First-principles data

The (11-20) surface of VHf2TaC4 [R-3m] (7.9 Å film) was studied in DFT-LDA, where its density of states N(E) averaged over approximately EF ± 0.2 eV equals 0.301 states/eV per atom.

Within HISS, the (0001) facet of Au-Ag-Sn compound Au6AgSn8 [R-3] (film 12.5 angstroms in thickness) is found to have a density of states N(E) averaged over approximately EF ± 0.2 eV of 0.385 states/eV per atom.

The (100) surface of Ta5Pt [C2/m] (4.8 Å film) was studied in r2SCAN+SOC (remark: doubtful), where its density of states N(E) averaged over approximately EF ± 0.2 eV equals 1.121 states/eV per atom.

Within DFT (PBEsol), the titanium manganese gallium carbide TiMnGaC [P6_3mc] is found to have a density of states N(E) averaged over approximately EF ± 0.2 eV of 0.594 states/eV per atom, a DOS spin polarization near EF of 16.84 %, an arithmetic mean of the Voigt and Reuss shear moduli of 102.6 GPa, a Young's modulus (Voigt–Reuss–Hill average) of 247.9 GPa, an elastic constant C11 of 265.4 GPa and an elastic constant C12 of 90.93 GPa.

HfZr2S3Te3 [P1] was studied in r2SCAN+D3(BJ), where its density of states N(E) averaged over approximately EF ± 0.2 eV equals 0.104 states/eV per atom.

The (110) facet of Sc-Zr-Pd compound Sc2ZrPd3 [P4/mmm] (film 9.1 angstroms in thickness) was studied in HSE06 hybrid DFT, where its density of states N(E) averaged over approximately EF ± 0.2 eV equals 0.530 states/eV per atom.

Within r2SCAN+rVV10, a 2D sheet of copper dibromide (CuBr2) [C2/m] (3L) is found to have a density of states N(E) averaged over approximately EF ± 0.2 eV of 0.735 states/eV per atom.

Within DFT (PBEsol), the (110) surface of Ni4AgAl5 [P4/mmm] (6.1 Å film) is found to have a density of states N(E) averaged over approximately EF ± 0.2 eV of 0.469 states/eV per atom.

The (101) surface of TaCo4Al5 [P4/mmm] (8.3 Å film) was studied in HSE06 hybrid DFT, where its density of states N(E) averaged over approximately EF ± 0.2 eV equals 0.311 states/eV per atom.

Within HSE06 hybrid DFT, the (11-20) facet of Ba-In-Sn compound Ba2In6Sn [P-3m1] (film 13.5 angstroms in thickness) is found to have a density of states N(E) averaged over approximately EF ± 0.2 eV of 0.361 states/eV per atom.

Within DFT (PBEsol), the (110) facet of Co-Cu-Al compound CoCu2Al2 [I4mm] (film 6.3 angstroms in thickness) is found to have a density of states N(E) averaged over approximately EF ± 0.2 eV of 0.645 states/eV per atom and a maximum local spin moment of 0.472 Bohr magnetons.

The (110) facet of Ag-Al compound AgAl3 [P4/nmm] (film 4.1 angstroms in thickness) was studied in HSE06 hybrid DFT, where its density of states N(E) averaged over approximately EF ± 0.2 eV equals 0.387 states/eV per atom.